DFT results

DFT-PBEsol predicts that germanium-site gallium in ordered Sn$_{0.5}$Ge$_{0.25}$Si$_{0.25}$ (space group R$\bar{3}$m, No. 166) (with 25% gallium) has a density of states within about 0.4 eV of the Fermi level of 0.187 states/eV per atom.
DFT-PBE gives Mg$_{2}$AsI (space group R3m, No. 160) a volume of 33 Å³/atom.
PET-OMat-S (machine-learned potential) predicts that ZrHf$_{2}$C$_{2}$N (space group C2/m, No. 12) has a shear modulus (Hill average) of 171.3 GPa, a Young's modulus (Hill average) of 414.4 GPa, a highest zone-centre vibration of the computed cell of 660.6 cm⁻¹, an energy of mixing from Hf2ZrN3 and Hf2ZrC3 in the C2/m structure of -63.90 meV/atom, a Poisson's ratio (Hill average) of 0.209 and a longitudinal speed of sound in a polycrystal of 6.559 km/s.
MS2 gives the (10$\bar{1}$0) face of wurtzite AlP (film 6.7 angstroms in thickness) an electron affinity of 3.8 eV.
PBE0@PBE predicts that a two-dimensional (2D) nanosheet of BiSb$_{3}$Se$_{2}$Te$_{4}$ (space group Cm, No. 8) (1 monolayer) has an electron affinity of 3.9 eV.
DFT (LDA) predicts that a neutral V vacancy in V2AlC MAX phase (space group P63/mmc) (32-atom cell, from the pure elements) (remark: doubtful: it includes the strain energy of another functional's geometry) has a defect formation energy of 4.1 eV.
DFT-PBE gives the (100) face of ordered W$_{0.5}$Mo$_{0.5}$C (space group Imm2, No. 44) (film 8.8 angstroms in thickness) a density of states within about 0.2 eV of the Fermi level of 0.427 states/eV per atom.
PBE+D3 gives a two-dimensional (2D) nanosheet of CdCl$_{2}$ (space group P$\bar{4}$m2, No. 115) (3-layer stack) (remark: doubtful: the cell may not be fully relaxed) a calculated band gap of 3.2 eV. As measured, bulk CdCl2 (phase not stated) has a band gap of 6.7 eV (35 K, approximate, onset of interband transition above exciton peak, reflectance).
PBE+D3(BJ) gives a neutral missing selenium atom (next to 3 W) in ordered Mo$_{0.5}$W$_{0.5}$Se$_{2}$ (space group P$\bar{6}$m2, No. 187) (periodic cell with 24 atoms) a mean outward shift of the defect site's first shell of neighbours of -0.078 Å and a largest shift of a host atom of 0.097 Å.
DFT-PBEsol gives the (100) face of GaIn$_{2}$Sb$_{3}$ (space group I$\bar{4}$m2, No. 119) (film 6.8 angstroms in thickness) a work function of 4.6 eV.
DFT-PBEsol gives Ga5P2As3 (space group Imm2) a lowest optical phonon at the zone centre (negative if imaginary) of 66.13 cm⁻¹.
DFT-r2SCAN predicts that the (010) face of SnGeSb$_{2}$Te$_{5}$ (space group Cm, No. 8) (film 12.2 angstroms in thickness) has an ionization energy of 4.5 eV.
DFT-PBEsol gives the (001) face of lacunar spinel GaV$_{4}$S$_{8}$ (space group F$\bar{4}$3m, No. 216) (film 14.4 angstroms in thickness) a work function of 5.3 eV.
DFT (LDA) gives the (0001) face of Ni$_{2}$Co (space group P$\bar{3}$m1, No. 164) (film 6.0 angstroms in thickness) a density of states within about 0.2 eV of the Fermi level of 1.490 states/eV per atom, a spin polarisation near the Fermi level of -79.67 % and a largest spin moment on one atom of 1.795 μB.
DFT-PBEsol gives the (110) face of ordered PbSe$_{0.8}$Te$_{0.2}$ (space group C2/m, No. 12) (film 8.2 angstroms in thickness) an ionization energy of 4.7 eV.
DFT-r2SCAN predicts that ordered PbSe$_{0.375}$S$_{0.125}$Te$_{0.5}$ (space group I4/mmm, No. 139) has a mean electron mass of 0.17 m_e.